Simulation summary

Y2TlTe (Cmcm), pair: Te Tl; a learned potential; lowest energy to swap two atoms with a machine-learned force field (MLFF-optimized cells, not reoptimized by DFT): 0.83 eV; E(lowest other ordering) − E(crystal) from an ML potential (ML-relaxed cells without DFT relaxation, smallest cells only unless clearly negative in another): 118 meV per atom
Ba3SrNb2O9 (P6_3/m), pair: Ba Sr; a learned potential; lowest energy to swap two atoms with a machine-learned force field (MLFF-optimized cells, not reoptimized by DFT): 0.78 eV; E(lowest other ordering) − E(crystal) from an ML potential (ML-relaxed cells without DFT relaxation, smallest cells only unless clearly negative in another): 15 meV per atom
Hg2Nb2O7 pyrochlore, pair: Hg Nb; a learned potential; lowest energy to swap two atoms with a machine-learned force field (MLFF-optimized cells, not reoptimized by DFT): 2.58 eV